When hexagonal ZrPdSn [P6<sub>3</sub>mc, hexagonal] is calculated with PBEsol, the K<sub>0</sub> is 125 GPa.

We ran HISS on hexagonal Hf<sub>6</sub>PtAl<sub>2</sub> [P-62m, hexagonal] and found that its near-Fermi-level density of states (DOS, window half-width ≈ 0.2 eV) is 0.522 states/eV per atom.

We ran HSE06 on tetragonal Mg<sub>4</sub>ZnO<sub>5</sub> [I4/m, tetragonal] and found that its computed lowest direct bandgap is 5.731 eV.

We ran r²SCAN on monoclinic InAlB<sub>2</sub>N<sub>4</sub> [Pm, monoclinic] and found that its minimum first-shell coordination distance d<sub>min</sub> of Al is 1.895 angstrom and its longest Al bond length in the first coordination shell is 1.991 angstrom.

We ran TASK on orthorhombic MgSO<sub>4</sub> [Pmn2<sub>1</sub>, orthorhombic] and found that its computed E<sub>gap</sub> is 8.79 eV.

We ran HSE06 on hexagonal RbAlSi [P-6m2, hexagonal] (remark: without LO-TO splitting) and found that its highest optical phonon frequency at Γ is 444 cm^-1.

We ran optPBE-vdW on Kr [Pm-3n] (at 6 GPa) (remark: without LO-TO splitting) and found that its highest optical phonon frequency at Γ is 181 cm^-1.

When tetragonal ZrCo<sub>2</sub>As<sub>2</sub> [I4/mmm, tetragonal] is calculated with PBEsol, the lowest ω<sub>opt</sub>(Γ) (< 0 if imaginary) is 122.1 cm^-1.

When monoclinic KInGe<sub>2</sub>O<sub>6</sub> [C2/c, monoclinic] is calculated with LDA, the atomic volume is 13.0 A^3/atom.

When hexagonal Ti<sub>3</sub>Ni<sub>2</sub>Au<sub>3</sub> [P-62m, hexagonal] is calculated with r²SCAN, the atomic volume is 15.2 A^3/atom.

We ran DD-PBE0 on hexagonal B<sub>2</sub>Cl<sub>3</sub>I<sub>3</sub> [P-6, hexagonal] (at a pressure of 1.5 GPa) and found that its computed lowest direct bandgap is 4.695 eV.

When tetragonal Ni<sub>7</sub>Al [I4/mmm, tetragonal] (-0.75% (100) biaxial strain) is calculated with r²SCAN, the lowest ω<sub>opt</sub>(Γ) (< 0 if imaginary) is 154.4 cm^-1.

We ran HSE06 on Pd2Te2SeS [Pm] and found that its computed E<sub>gap</sub> is 0.00 eV.

When tetragonal Sr<sub>4</sub>Sc<sub>4</sub>In<sub>3</sub>Ga [I4mm, tetragonal] (+1% uniaxial strain parallel to [110]) is calculated with PBEsol, the lowest ω<sub>opt</sub>(Γ) (< 0 if imaginary) is 57.01 cm^-1.

We ran HSE06 on tetragonal Ta<sub>2</sub>Hf<sub>5</sub> [I4/mmm, tetragonal] and found that its heat of formation is 0.14 eV per atom.

When tetragonal ScInAl<sub>2</sub>N<sub>4</sub> [I-4, tetragonal] is calculated with LDA, the heat of formation is -1.32 eV per atom.

We ran vdW-DF3-opt2 on NiP2 [Pnnm] and found that its near-Fermi-level density of states (DOS, window half-width ≈ 0.2 eV) is 0.247 states/eV per atom.

We ran r2SCANh on ZrGeO4 [Cmmm] (+1.5% biaxial strain in the (001) plane) and found that its computed E<sub>gap</sub> is 2.85 eV.

We ran r²SCAN on orthorhombic Mg<sub>2</sub>Cd<sub>2</sub>Se<sub>3</sub>S [Pmm2, orthorhombic] and found that its m<sub>h</sub>* (harmonic average over directions) is 0.599 m0, its max. Γ phonon freq. (computed cell) is 259.9 cm^-1 and its mixing enthalpy with respect to Pmmn MgCdS<sub>2</sub> and Pmmn MgCdSe<sub>2</sub> is 5.582 meV per atom.

We ran PBEsol on MgMnPt4Au2N2 [I4/mmm] (remark: not the ground state) and found that its heat of formation is 0.00 eV per atom.

We ran r²SCAN on SrNbNO2 [I4cm] (-0.5% uniaxial strain along [110]) and found that its atomic volume is 13.4 A^3/atom.

We ran r²SCAN on monoclinic Hg<sub>8</sub>S<sub>6</sub>TeSe [Pm, monoclinic] and found that its max. Γ phonon freq. (computed cell) is 270.1 cm^-1 and its mixing enthalpy with respect to Pmn21 Hg<sub>4</sub>S<sub>3</sub>Se and Pmn21 Hg<sub>4</sub>S<sub>3</sub>Te is 1.643 meV per atom.

We ran PBEsol on monoclinic La<sub>2</sub>Se<sub>2</sub>Po [C2/m, monoclinic] and found that its a-axis lattice constant is 8.430 angstrom, its unit-cell parameter b is 4.867 angstrom, its cell parameter along the c axis is 7.875 angstrom, its mass per unit volume is 6.627 g/cm^3, its ⟨d<sub>NN</sub>⟩ is 3.030 angstrom and its mean separation ⟨d⟩ between selenium and its 4 closest neighbors is 2.935 angstrom.

We ran rVV10 on monoclinic Ge<sub>2</sub>TeSe<sub>4</sub>S<sub>2</sub> [C2, monoclinic] (-1% uniaxial strain parallel to [010]) and found that its computed E<sub>gap</sub> is 0.00 eV.